Calculated properties

## ZrNb12N(110) (I4/mmm, no. 139)
r2SCAN results
work function: 4.4 eV

## MgIn4P4Te (P3m1)
r²SCAN+rVV10 results
net magnetic moment: 0.0 μB/atom

## CuPdCl4 (Pbam, no. 55)
r²SCAN+rVV10 results
largest atomic moment: 0.56 μB
magnetisation: 0.00 T
lead of parallel spins over the best other order: -8 meV per magnetic atom

## Ag2BeGeTe4 (I-4, no. 82)
r²SCAN+rVV10 results
volume: 28 Å³/atom

## Sr14Ge11N6 (Pmmn, no. 59)
r²SCAN+rVV10 results
shear modulus: 34 GPa
Young's modulus: 84 GPa

## zinc metaborate (I-4, no. 82), temperature: 300, mass of: Zn, mass: 9.0
Boltzmann equation in the hybrid HSE06, with Zn's mass set to 9 results
mean lattice thermal conductivity at 300 K by the Boltzmann equation in HSE06, with one element's mass changed: 62.56 W/(m K)
lattice thermal conductivity in its best direction at 300 K by the Boltzmann equation in HSE06, with one element's mass changed: 63.04 W/(m K)
lattice thermal conductivity in its worst direction at 300 K by the Boltzmann equation in HSE06, with one element's mass changed: 61.61 W/(m K)
ratio of the best direction's lattice thermal conductivity to the worst's at 300 K by the Boltzmann equation in HSE06, with one element's mass changed: 1.02
mean lattice thermal conductivity with one isotope of each element at 300 K by the Boltzmann equation in HSE06, with one element's mass changed: 63.72 W/(m K)
mean width of the phonons, as a share of their frequency, at 300 K by the Boltzmann equation in HSE06, with one element's mass changed: 0.53 %

## ZnB2Se4 (Pc, no. 7)
r²SCAN+rVV10 results
net magnetic moment: 0.0 μB/atom

## Ti5GeN4(0001) (P6_3/mmc, no. 194)
r2SCAN results
surface energy: 2.2 J/m2

## VWO4 (Pc, no. 7)
r²SCAN+U+rVV10 results
formation energy: -2.3 eV/atom

## La3Cu3Bi4 (I-43d, no. 220)
HSE06 results
computed least direct gap: 0.60 eV
density: 9.38 g/cm³
energy above competing phases: -32 meV/atom

## Ag2Hg5GeS8 (I-4m2, no. 119)
r²SCAN+rVV10 results
formation energy: -0.2 eV/atom

## chromium niobate (P2/c, no. 13)
r²SCAN+U, with HSE06's ε∞ results
static dielectric constant: 24
measured: CrNbO4 (P42/mnm): static permittivity = 22 (ceramic, at 4 GHz)